Simulation summary

crystal, symmetry, case, method, result
orthorhombic Cu2MgSiSe2S2, Pmn21, "temperature: 600, bands: hse06, carriers: holes, doping: 19", "AMSET without the carriers' screening of phonons (r2SCAN's bands fitted to HSE06's, with spin-orbit coupling)", mobility of holes at 600 K by AMSET 12 cm²/(V s); mobility of holes at 600 K by AMSET along the second-best axis 5 cm²/(V s); share of polar phonons in the pure crystal's scattering of holes at 600 K 95 %; rate at which polar phonons scatter holes in the pure crystal at 600 K 127.9 per ps; mobility with 10¹⁹ holes per cm³ at 600 K by AMSET 9 cm²/(V s); conductivity with 10¹⁹ holes per cm³ at 600 K by AMSET 14 S/cm
tetragonal CdIn2GeN4, I-42m, -, "derived from AMSET without the carriers' screening of phonons (r2SCAN's bands fitted to HSE06's, with spin-orbit coupling), and from the phonons' Boltzmann equation (r2SCAN)", peak figure of merit with holes at 300 K for the calculated lattice 0.0148
orthorhombic PbBi2S4, Pnma, -, r2SCAN+rVV10, shear modulus 22 GPa; Young's modulus 55 GPa
tetragonal MgAl2Te4, I-4, (1 0 1) surface plane, DFT-r2SCAN, surface energy 0.47 J/m²